{"formula": "CH3CH2O adsorbed on Ir(111)", "xc": "optB88-vdW//rev-vdW-DF2", "remark": "the same calculation in rev-vdW-DF2 missed its lab check", "E_form (ref. CH₄(g), H₂O(g), H₂(g)) [eV]": 1.40}
{"formula": "single H2O inserted into amorphous In-Ga-Zn oxide (4:1:1 cation ratio) as an intact molecule or an OH pair", "case": "at a site beside a void where it rests at charge 0 as two hydroxyls, with O bonded to In at 2.29 Å, In at 2.30 Å, In at 2.36 Å, and O bonded to In at 2.16 Å, In at 2.26 Å, In at 2.29 Å, Fermi level at the conduction band minimum, against water vapour", "xc": "HSE06 (relaxed in HSE06)", "remark": "a learned potential made the glass; not checked against measurements, and a related check on crystals missed; without dispersion; one site in one model; includes a lasting rearrangement of the glass", "formation energy in charge state 0 [eV]": -1.15}
{"formula": "cyclo[C(CH2CH3)CH2CH2CH2CH2CH2] adsorbed on Mo(321)", "xc": "RPBE//rev-vdW-DF2", "remark": "the same calculation in rev-vdW-DF2 missed its lab check", "formation energy (reference species: CH₄(g), H₂(g)) [eV]": 7.05}
{"formula": "interstitial fluorine in amorphous indium gallium oxide (In:Ga = 1:2)", "case": "fluoride site at q = -1, F–In bond lengths 2.11 and 2.13 Å, Fermi level at the CBM, referenced to ½F₂", "xc": "HISS", "remark": "a learned potential made the glass; not checked against measurements; one site in one model; includes a lasting rearrangement of the glass", "formation energy in charge state -1 [eV]": -3.78}
{"formula": "near-interface H interstitial in SiO₂/Si(110)", "case": "7.7 Å into the Si from interface 1, bonded to 2 Si at charge +1, bonded to 1 Si at charge -1, Fermi level at the VBM of Si, against H2 molecules", "xc": "HISS", "remark": "one site in one model; not checked against measurements", "defect formation energy in charge state +1 [eV]": 0.70, "defect formation energy in charge state 0 [eV]": 1.93, "defect formation energy in charge state -1 [eV]": 2.83}
{"formula": "CH₃C(C)CH* on Si-terminated Mo₅Si₃(110)", "xc": "RPBE//rev-vdW-DF2", "remark": "the same calculation in rev-vdW-DF2 missed its lab check", "formation energy (reference species: CH₄(g), H₂(g)) [eV]": 5.34}
{"formula": "Co(CH3NC(CH3)NCH2)(Me-amd) adsorbed on Al/Co-terminated CoAl(110)", "case": "Me-amd: N,N'-dimethylacetamidinate", "xc": "RPBE//rev-vdW-DF2", "remark": "the same calculation in rev-vdW-DF2 missed its lab check", "E_f (vs. Co(s), CH₄(g), NH₃(g), H₂(g)) [eV]": 11.55}
{"formula": "one Cl atom replacing one O atom in amorphous In-Ga oxide (In:Ga atomic ratio 2:1)", "case": "O site initially coordinated by four In (2.08, 2.14, 2.15, 2.40 Å), Fermi level at the CBM, chemical potentials from ½Cl₂ and ½O₂", "xc": "HISS", "remark": "a learned potential made the glass; not checked against measurements; one site in one model", "formation energy in charge state +1 [eV]": 2.70}
{"formula": "interstitial oxygen in amorphous indium zinc oxide (In:Zn = 1:2)", "case": "at a site where it rests at charge 0 as a peroxide ion, with O bonded to Zn at 2.04 Å, Zn at 2.05 Å, Zn at 2.11 Å, and O bonded to Zn at 2.01 Å, Zn at 2.02 Å, Fermi level at the conduction band minimum, against ½O2", "xc": "DD-PBE0", "remark": "a learned potential made the glass; not checked against measurements, and a related check on crystals missed; one site in one model", "formation energy in charge state 0 [eV]": 0.37, "formation energy in charge state -2 [eV]": -0.68}
{"formula": "interstitial F in amorphous In-Ga-Zn-O with an In:Ga:Zn atomic ratio of 4:2:3", "case": "fluoride site in the -1 state, F–cation distances 2.04 Å (Zn) and 2.13 Å (In), E_F at the CB edge, ref. ½F₂", "xc": "HISS", "remark": "a learned potential made the glass; not checked against measurements; one site in one model", "formation energy in charge state -1 [eV]": -3.56}
{"formula": "H atom adsorbed on Rh(111) at a N precoverage of 6.0 nm⁻²", "case": "cell cross-section 1.01 nm^2", "xc": "optB88-vdW//rev-vdW-DF2", "remark": "the same calculation in rev-vdW-DF2 missed its lab check on clean surfaces; the layer rearranges into a lower form than its reference", "formation energy w.r.t. H₂ gas [eV]": -0.27, "change in adsorbate binding energy from the clean surface (positive = weakened, negative = strengthened) [eV]": 0.19}
{"formula": "CH3NH adsorbed on Al/Sc-terminated Al3Sc(111)", "xc": "optB88-vdW//rev-vdW-DF2", "remark": "the same calculation in rev-vdW-DF2 missed its lab check", "E_form (ref. CH₄(g), NH₃(g), H₂(g)) [eV]": -0.09}
{"formula": "amorphous In-Zn-O (In:Zn = 5:1) containing one interstitial O₂ molecule", "case": "at a site beside a void where it rests at charge 0 as a triplet O2 molecule, with O bonded to In at 2.65 Å, and O bonded to In at 2.54 Å, Fermi level at the conduction band minimum, against O2 gas", "xc": "DD-PBE0", "remark": "a learned potential made the glass; not checked against measurements, and a related check on crystals missed; without dispersion; one site in one model", "formation energy in charge state 0 [eV]": 1.09, "formation energy in charge state -1 [eV]": 0.05, "formation energy in charge state -2 [eV]": 0.11}
{"formula": "AlHI adsorbed on Al/Rh-terminated RhAl(110)", "xc": "r2SCAN+rVV10//rev-vdW-DF2", "remark": "the same calculation in rev-vdW-DF2 missed its lab check; a bond is so stretched that an adsorbate may be little more than its pieces", "formation energy from bulk Al and gaseous HI [eV]": -3.24}
{"formula": "Mo(CH3NCH2) adsorbed on Si-terminated Mo3Si(110)", "xc": "rev-vdW-DF2", "remark": "this method missed its lab check", "E_f (vs. Mo(s), CH₄(g), NH₃(g), H₂(g)) [eV]": 2.17}
{"formula": "O-vacancy defect in an a-In-Ga-O film composition of In:Ga = 3:1 (atomic)", "case": "5-site average, 2 In + 1 Ga around O, E_F = E_CBM, chemical potential from ½O₂", "xc": "HSE06", "remark": "a learned potential made the glass; not checked against measurements; some of its traps are shallow in r2SCAN, and may ionise in a larger cell", "formation energy in charge state 0 [eV]": 3.63}
{"formula": "O-site N dopant in a-In₂O₃", "case": "relative to half a molecule each of N₂ and O₂, electron chemical potential at the CBM, O site originally bonded to In at 2.09, 2.14 and 2.17 Å", "xc": "r2SCAN", "remark": "a learned potential made the glass; not checked against measurements, and a related check on crystals missed; one site in one model", "formation energy in charge state +1 [eV]": 4.05, "formation energy in charge state -1 [eV]": 4.54}
{"formula": "cyclo[CH₂CH₂CHCHCH₂CHCHCH]* on Al/Ir-terminated IrAl(110)", "xc": "RPBE//rev-vdW-DF2", "remark": "the same calculation in rev-vdW-DF2 missed its lab check", "formation energy (reference species: CH₄(g), H₂(g)) [eV]": 9.87}
{"formula": "one N atom replacing one O atom in amorphous Ga-Zn oxide (Ga:Zn atomic ratio 2:1)", "case": "O site, pre-defect bonds 1.84/1.88 Å to Ga and 1.96 Å to Zn, E_F = E_C, vs. ½N₂ and ½O₂", "xc": "HISS", "remark": "a learned potential made the glass; not checked against measurements, and a related check on crystals missed; a single hole may be bound too weakly; one site in one model", "formation energy in charge state 0 [eV]": 4.89}
{"formula": "substitutional N at the O site in a-InGaZnO with In:Ga:Zn = 2:1:3", "case": "oxygen position formerly bound to gallium (1.78 Å) and zinc (1.88, 1.97 Å), electron chemical potential at the CBM, atomic references ½N₂ and ½O₂", "xc": "HISS", "remark": "a learned potential made the glass; not checked against measurements, and a related check on crystals missed; one site in one model", "formation energy in charge state +1 [eV]": 5.61, "formation energy in charge state -1 [eV]": 4.14}
{"formula": "SiH2SiH2 adsorbed on Si-terminated C49-TiSi2(021) (axes a < c < b)", "xc": "rev-vdW-DF2", "remark": "this method missed its lab check", "formation energy (reference species: SiH₄(g), H₂(g)) [eV]": -1.65}
{"formula": "Ta(CH₃)Cl₂* on Si-terminated TaSi₂(10-12)", "xc": "optB88-vdW//rev-vdW-DF2", "remark": "the same calculation in rev-vdW-DF2 missed its lab check; the surface itself rearranges", "E_f (vs. Ta(s), CH₄(g), HCl(g), H₂(g)) [eV]": -2.64}
{"formula": "SiCl₃ on Co/Si-terminated CoSi(100)", "xc": "rev-vdW-DF2", "remark": "this method missed its lab check", "E_form (ref. HCl(g), SiH₄(g), H₂(g)) [eV]": -3.85}
{"formula": "adsorbed CH₃O on Si-terminated tetragonal MoSi₂(112)", "xc": "optB88-vdW//rev-vdW-DF2", "remark": "the same calculation in rev-vdW-DF2 missed its lab check", "E_form (ref. CH₄(g), H₂O(g), H₂(g)) [eV]": -0.44}